Calculated properties

Q: What does r2SCAN-D4//ωB97X-D3(BJ) give for the gas-phase dissociative ionization e⁻ + MgCl(OH) → Mg(OH) + Cl⁺ + 2 e⁻ (remark: not checked against measurements)?
A: The 0 K thermochemical limit for the reaction is 17.76 eV.

Task: estimate the scalar-relativistic r2SCAN result for the Cu–Hf pair (neutral atoms, isolated) (lowest-lying state found, unrestricted orbitals) (remark: spin-contaminated, so the true ground state's may differ).
Answer: net number of unpaired spins at a separation of 2 Å 1 and net number of unpaired spins at a separation of 2.2 Å 1

Task: estimate the ωB97M-V/SMD//B3LYP-D4 result for transition state 2 of the SiF$_3$-OSiH$_3$ + H$_2$F$_3$⁻ reaction in aqueous solution (Si–O scission, cluster model of SiO$_2$) (3 further explicit waters, etchant at 1 mol/L, associative path; at this point: Si-F forms and 3 H transfers).
Answer: WBI(Si–O_leaving) 0.62, q$_{IAO}$(central Si) 2.03 e, leaving O atom charge (IAO) -1.00 e and Wiberg bond order of the Si–F bond being formed 0.08

Task: estimate the r2SCAN+rVV10 result for bare m-HfO$_2$($\bar{1}$11) with adsorbed SiCl$_2$ (molecular adsorbate, areal density 0.76 nm⁻²) (remark: not checked against measurements; a bond of the surface opens).
Answer: adsorption energy, defined as E(adsorbate/surface) − E(surface) − E(free adsorbate) -1.36 eV

Q: What does DD-RSH-CAM give for Se on N's site in beta-Si3N4 (space group P63/m) (on the 2c site with 3 Si neighbours at a mean 1.73 Å) (remark: the carriers may be the host's own; a charge may not be stable; this method missed its lab check)?
A: The triple donor level (3+/2+) above E$_v$ is 0.58 eV and the triple donor level (3+/2+) below E$_c$ is 6.30 eV.

Q: What does RPBE//r2SCAN+rVV10 give for the reaction Mo(NtBu)2(NMe2)2 → C12H29MoN4* + H* (by C-H scission; Mo(NtBu)2(NMe2)2 = bis(tert-butylimido)bis(dimethylamido)molybdenum) on bare Cu(111) (1.48 nm² cell) (remark: r2SCAN+rVV10 missed its lab check on barriers)?
A: The activation barrier from the adsorbed state is 0.98 eV and the apparent barrier (transition state vs. separated reactants) is 2.92 eV.

Task: estimate the rev-vdW-DF2 result for Si in place of one Mo atom 2.3 Å below the Mo/Si-terminated tetragonal MoSi2(110) surface (Si relaxes off the site) (remark: this method missed its lab check on pure metals; metastable, as a structure with a displaced host atom lies lower).
Answer: E$_f$(Si_Mo) with respect to solid Si and Mo 3.48 eV and solute segregation energy (zero at the corresponding site 4.6 Å deep, negative where this site is more stable) -0.93 eV

Q: What does r2SCAN with spin–orbit coupling + Boltzmann transport with a constant mean free path give for Ir (relaxed using the r2SCAN functional) (remark: the same calculation in r2SCAN missed its lab check; the mean Hall coefficient's sign depends on the scattering that is assumed)?
A: The low-field Hall coefficient R$_0$ at T = 295 K is -0.134 ×10⁻¹⁰ m³/C.

Task: estimate the a collision-limit estimate on CCSD(T)//PBE0-D3(BJ) result for the gas-phase reaction AlMe2(NEt2) → AlMe2 + NEt2 (remark: not checked against measurements).
Answer: upper limit of log10 k∞ (k∞ in s⁻¹) at 200 °C -24.4, upper limit of log10 k∞ (k∞ in s⁻¹) at 300 °C -16.7 and upper limit of log10 k∞ (k∞ in s⁻¹) at 400 °C -11.3

Q: What does rev-vdW-DF2 give for N atom adsorbed on Mo(110) at a F precoverage of 10.7 nm⁻² (supercell area of 1.12 nm²) (remark: this method missed its lab check on clean surfaces; the layer rearranges into a higher form than its reference, and a lower one may exist; the layer has a lower arrangement that the search missed)?
A: The formation energy (reference species: NH$_3$(g), H$_2$(g)) is -0.67 eV and the weakening of adsorption relative to the clean surface (positive if weaker) is 0.28 eV.

Q: What does r2SCAN give for V_O defect in the interface region of Al$_2$O$_3$ on Si(001) (2.8 Å into the amorphous Al$_2$O$_3$ film, measured from interface 1 (top (001) surface of Si in contact with Al$_2$O$_3$), site with 3-fold coordination to Al) (remark: one site in one model; shallow levels aren't counted; a nearby site is lower; a lower state of another sort isn't counted; a lower structure may be missing)?
A: The charge state of lowest formation energy with E$_F$ at the silicon valence band edge is 2 e and the thermodynamically stable charge state for E$_F$ at the Si CBM is 0.00 e.

Q: What does r2SCAN give for an O atom (of a hydroxyl; neighbours Zn at 1.98 Å (which has 5 O), In at 2.06 Å (5 O); H at 0.985 Å; 0.98 Å from the defect) at interstitial H (charge +1; as a hydroxyl; nearest metals Zn at 2.5 Å, In at 2.5 Å, In at 2.6 Å, Ga at 2.7 Å and In at 3.1 Å) in amorphous In-Ga-Zn oxide (In:Ga:Zn = 2:1:1) (remark: not checked against measurements; a learned potential made the glass; without the cell's charged background, about 0.2 eV higher per unit of positive charge; with the core hole its sign may differ)?
A: The initial-state O 1s core-level binding energy shift relative to the O average in the defect-free film is 0.24 eV and the O 1s binding energy shift without final-state effects, relative to the same atom in the absence of the defect is 0.50 eV.